## amorphous InGaZnO4 of low density (5.53 g/cm³), Zn atom (bonded to 4 O; 3.16 Å from the defect) at interstitial H (charge -1; as a hydroxyl; nearest metals Zn at 2.5 Å, Zn at 2.5 Å, Zn at 2.7 Å, Zn at 3.2 Å and Zn at 3.6 Å)
HSE06 on r2SCAN geometries results
remark: such values missed their lab check; a learned potential made the glass; it may ionize in a larger cell; metals trap two of the electrons, and in HSE06 such forms are almost never as stable as charge +1; includes a lasting rearrangement of the glass
⁶⁷Zn quadrupole coupling constant (C_Q): -30.7 MHz